* rhombohedral LaNiO3 (11-20) surface, 8.1 Å film: PBEsol+DMFT largest instantaneous d-shell magnetic moment 1.387 Bohr magnetons
* ZrVSe4 (100) surface (space group #4), 11.1 Å film: PBEsol+DMFT largest instantaneous d-shell magnetic moment 2.012 Bohr magnetons
* LuCu2O4 (space group #88), copper-site zinc (ZnCu), 1 in 8: PBEsol+DMFT largest instantaneous d-shell magnetic moment 0.874 Bohr magnetons
* dicalcium cuprate (Ca2CuO3) (space group #71), copper-site selenium (SeCu), 1 in 5: PBEsol+DMFT largest instantaneous d-shell magnetic moment 0.898 Bohr magnetons
* MgScTiS4 (space group Imma), neutral Mg vacancy, 28-atom cell: PBEsol+DMFT (remark: doubtful: differences from other cells or methods may come from unequal k-meshes, smearings or other settings) largest instantaneous d-shell magnetic moment 1.478 Bohr magnetons
* Co3Si, (100)-oriented film, about 8 Å thick, with Fe for the outermost Co: PBEsol+DMFT largest instantaneous d-shell magnetic moment 2.543 Bohr magnetons
* MgZrNi2Bi2 (space group #122): PBEsol+DMFT (remark: doubtful: differences from other cells or methods may come from unequal k-meshes, smearings or other settings) largest instantaneous d-shell magnetic moment 0.932 Bohr magnetons